{"compound": "ZnNi5Pt6", "space_group": "Immm", "method": "PET-OMat-S (machine-learned potential)", "remark": "without LO-TO splitting", "highest zone-center phonon [cm-1]": 230}
{"compound": "AlZn5Sr6", "space_group": "Cmmm", "method": "DFT (PBEsol)", "remark": "without LO-TO splitting", "highest zone-center phonon [cm-1]": 176}
{"compound": "Ga2PdSr", "space_group": "R-3m", "method": "PET-MAD-S 1.6 (machine-learned potential)", "remark": "without LO-TO splitting", "highest zone-center phonon [cm-1]": 182}
{"compound": "Bi5Se8", "space_group": "F-43m", "method": "DFT-LDA", "remark": "without LO-TO splitting", "highest zone-center phonon [cm-1]": 171}
{"compound": "Sn6Au2Mn", "space_group": "Immm", "method": "MACE-MPA-0 (machine-learned potential)", "remark": "doubtful: it relaxed to a cell whose proportions differ from the given one's by over 8%; without LO-TO splitting", "highest zone-center phonon [cm-1]": 168}
{"compound": "TiBa2S3Se", "space_group": "Immm", "method": "DFT (PBEsol)", "remark": "without LO-TO splitting", "highest zone-center phonon [cm-1]": 325}
{"compound": "ZnSnTe2", "space_group": "P6_3mc", "method": "rVV10", "remark": "without LO-TO splitting", "highest zone-center phonon [cm-1]": 187}
{"compound": "NiFeTi4", "space_group": "Cmmm", "method": "PET-OMat-S (machine-learned potential)", "remark": "without LO-TO splitting", "highest zone-center phonon [cm-1]": 320}